Simulation summary

tetragonal ordered In<sub>0.5</sub>Al<sub>0.5</sub>Sb in P-4m2 / r2SCAN+rVV10 / electron density of states mass: 0.28 m_e / effective density of conduction states at 300 K: 3.7e+18 per cm³ / distance to the next conduction band: 0.30 eV / hole mass: 0.31 m_e / hole density of states mass: 0.72 m_e / effective density of valence states at 300 K: 1.5e+19 per cm³
orthorhombic BeSeO<sub>4</sub>·4H<sub>2</sub>O in Cmce / r2SCAN+rVV10 / electron density of states mass: 0.68 m_e / effective density of conduction states at 300 K: 1.4e+19 per cm³ / distance to the next conduction band: 0.71 eV / hole mass: 5.5 m_e / hole density of states mass: 8.4 m_e / effective density of valence states at 300 K: 6.2e+20 per cm³